Simulation summary

| Compound | Space group | System | Functional | Remark | Ballistic conductance per width [G₀/nm] | Ballistic conductance per cross-sectional area [×10¹⁵ S/m²] | Ratio to the bulk's ballistic conductance per area | Ratio to the bulk's conductivity (at the same constant relaxation time) | Share of the ballistic conductance in the majority spin channel [%] |
|---|---|---|---|---|---|---|---|---|---|
| NbAs | I41md | free-standing (100) nanofilm (thickness 1.21 nm), 7 atomic layers, 300 K, current along [001] | RPBE on rescaled r2SCAN geometries | not checked against measurements; functionals differ widely on its moments; very sensitive to the Fermi level | 1.71 | 0.108 | 4.89 | 2.83 | 49 |